We ran LDA on a neutral Ga vacancy (8-fold site) in intermetallic SrAu6Ga4 (space group P-6m2) (33-atom cell) and found that its D(E) averaged from about 0.4 eV below to about 0.4 eV above E_F is 0.351 states/eV per atom.